Computed values

transition-state theory on HSE06-D3(BJ)//r2SCAN+rVV10 predicts that the reaction AsH3(g) → AsH2* + H* (dissociative adsorption) at the two atoms of one dimer (bare Si and bare Si) on adsorbate-free Si(001)-2×1 with one Ge atom on the nearest crystallographically similar top site not bonded to the site (2.36 nm² cell) (remark: r2SCAN+rVV10 missed its lab check on barriers) has a base-10 logarithm of the per-site rate (s⁻¹, per free site) of barrier crossing from the gas at 1 Torr and 1000 °C of 4.5, a log10 of the rate coefficient in s⁻¹ for crossing the barrier out of the adsorbed state at 400 °C of 8.3, a log10 of the rate coefficient in s⁻¹ for crossing the barrier out of the adsorbed state at 600 °C of 9.3, a log10 of the rate coefficient in s⁻¹ for crossing the barrier out of the adsorbed state at 800 °C of 9.9 and a log10 of the rate coefficient in s⁻¹ for crossing the barrier out of the adsorbed state at 1000 °C of 10.4.

transition-state theory on r2SCAN+rVV10 gives the reaction O-H* + Si2H6 → O-SiH2(SiH3)* + H2 (first ligand exchange) on amorphous SiO2 with 4.1 OH per nm² (1.45 nm² cell) (remark: this method missed its lab check on barriers; one patch of a glass that a learned potential made) a log10 reaction rate (s⁻¹ per free site, from the gas, 1 Torr, 100 °C) of -12.4, a log10 reaction rate (s⁻¹ per free site, from the gas, 1 Torr, 200 °C) of -9.7, a log10 reaction rate (s⁻¹ per free site, from the gas, 1 Torr, 300 °C) of -7.9, a log10 reaction rate (s⁻¹ per free site, from the gas, 1 Torr, 400 °C) of -6.6, a common logarithm of the rate coefficient in s⁻¹ for reaction from the adsorbed state at T = 100 °C of -8.4 and a common logarithm of the rate coefficient in s⁻¹ for reaction from the adsorbed state at T = 200 °C of -4.4.

transition-state theory on HSE06-D3(BJ)//r2SCAN+rVV10 gives the etch step (*O)(*Si)(*SiH)SiF + HF(g) → (*Si)(*SiH)SiF2···*OH (HF adding across the Si-O back bond; O inserted in one of its back bonds) on H-terminated Si(100)-(2×1) (one H per dimer atom) (1.18 nm² cell) (remark: r2SCAN+rVV10 missed its lab check on barriers) a log10 reaction rate (s⁻¹ per free site, from gas, 1 Torr, 25 °C) of -11.5, a log10 reaction rate (s⁻¹ per free site, from gas, 1 Torr, 250 °C) of -5.4, a log10 reaction rate (s⁻¹ per free site, from gas, 1 Torr, 600 °C) of -2.1, a common logarithm of the rate coefficient in s⁻¹ for crossing the barrier from the adsorbed state at 25 °C of -7.5, a common logarithm of the rate coefficient in s⁻¹ for crossing the barrier from the adsorbed state at 250 °C of 0.8 and a common logarithm of the rate coefficient in s⁻¹ for crossing the barrier from the adsorbed state at 600 °C of 5.2.

transition-state theory on r2SCAN+rVV10 gives the ligand transfer Cl* + HCOOH → HCOO* + HCl, which hands HCOO to a top Co atom (originally bonded to 5 Cl) on (10-14) CoCl2 (1.49 nm² cell) (remark: this method missed its lab check on barriers; the products lie above the transition state) a log10 of the rate per empty site in s⁻¹ for gas-phase reactant at 1 Torr crossing the barrier at 150 °C of 0.8, a log10 of the rate per empty site in s⁻¹ for gas-phase reactant at 1 Torr crossing the barrier at 250 °C of 0.8, a log10 of the rate per empty site in s⁻¹ for gas-phase reactant at 1 Torr crossing the barrier at 350 °C of 0.8, a log10 of the unimolecular rate constant in s⁻¹ at 150 °C, adsorbed state to transition state of 2.2, a log10 of the unimolecular rate constant in s⁻¹ at 250 °C, adsorbed state to transition state of 4.1 and a log10 of the unimolecular rate constant in s⁻¹ at 350 °C, adsorbed state to transition state of 5.4.

transition-state theory on rev-vdW-DF2//r2SCAN+rVV10 predicts that the reaction N-SiH2(NEt2)* + N → N-SiH2(NEtCHMe)* + NH (hydrogen abstraction by a radical; following N-H* + SiH2(NEt2)2 → N-SiH2(NEt2)* + HNEt2; the grafted Si is bonded to one NH of the surface) on β-Si3N4(0001) with 6.0 NH2 and 6.0 NH per nm² (1.50 nm² cell) (remark: not checked against measurements) has a log10 reaction rate (s⁻¹ per free site, from the gas, 1 Torr, 100 °C) of 4.1, a log10 reaction rate (s⁻¹ per free site, from the gas, 1 Torr, 200 °C) of 4.3, a log10 reaction rate (s⁻¹ per free site, from the gas, 1 Torr, 300 °C) of 4.5 and a log10 reaction rate (s⁻¹ per free site, from the gas, 1 Torr, 400 °C) of 4.6.

transition-state theory on RPBE//r2SCAN+rVV10 gives the reaction C2H2(g) → C2H2* (addition to dangling bonds; one C atom bonds to each site) at the two atoms of one dimer (bare Ge and bare Ge) on hydrogen-passivated (2×1) reconstruction of the germanium (001) surface, outside the reaction site (2.56 nm² cell) (remark: r2SCAN+rVV10 missed its lab check on barriers) a base-10 logarithm of the per-site rate (s⁻¹, per free site) of barrier crossing from the gas at 1 Torr and 300 °C of 0.9, a base-10 logarithm of the per-site rate (s⁻¹, per free site) of barrier crossing from the gas at 1 Torr and 400 °C of 1.2 and a base-10 logarithm of the per-site rate (s⁻¹, per free site) of barrier crossing from the gas at 1 Torr and 500 °C of 1.5.